DFT results

PtRh₅ (P4/mmm, #123) by DFT-r2SCAN → spectral reflectance R(λ) at 450 nm 77 %, spectral reflectance R(λ) at 550 nm 81 %, spectral reflectance R(λ) at 633 nm 82 %, spectral reflectance R(λ) at 650 nm 82 %